Computed values

[r2SCAN] amorphous InGaZnO4 of low density (5.53 g/cm³), O atom (bonded to 3 In; to 3 In and 1 Zn without the defect; 3.10 Å from the defect) at an O vacancy holding one H (charge -1; as H on metal; the missing O was bonded to 1 In and 2 Zn; nearest metals Zn at 1.2 Å, In at 1.9 Å, Zn at 2.1 Å, Ga at 3.1 Å and Zn at 3.7 Å) (remark: such values missed their lab check; a learned potential made the glass; metals trap two of the electrons, and in HSE06 such forms are almost never as stable as charge +1; includes a lasting rearrangement of the glass; the sign means little, as η is near 1): ¹⁷O NMR quadrupolar coupling parameter C_Q = 4.36 MHz, electric field gradient asymmetry parameter = 0.92
[HSE06-D3(BJ)//r²SCAN+rVV10] amorphous SiO2 with 4.1 OH per nm², reaction O-H* + (O)2SiCl2* → (O)3SiCl* + HCl (later ligand exchange; following O-H* + SiCl4 → O-SiCl3* + HCl and then O-H* + O-SiCl3* → (O)2SiCl2* + HCl; the grafted Si is bonded to two O of the surface), 1.45 nm² cell (remark: not checked against measurements; may be largely strain; one patch of a glass that a learned potential made): reaction energy including product desorption = 1.15 eV, reaction energy ΔE before by-product desorption, products adsorbed = 0.84 eV, E_des of the gaseous product = 0.30 eV